Simulation summary

Q: What does r²SCAN+D3(BJ)-ATM give for the (110) surface plane of CdCaBaAs$_2$ (Cmc2$_1$) (8.6 Å thick film)?
A: The ionization energy is 3.1 eV.

Task: estimate the vdW-DF-cx result for PbSnGa$_2$Au$_5$ (Cm).
Answer: density of states within about 0.4 eV of the Fermi level 0.349 states/eV per atom